Crystal & Symmetry & Case & Theory & Average DOS within approximately ±0.4 eV of the Fermi level [states/eV per atom] \\
\hline
L12 Pt3In & Pm-3m & Hg substituting for In, 1 in 8 & rev-vdW-DF2 & 0.734 \\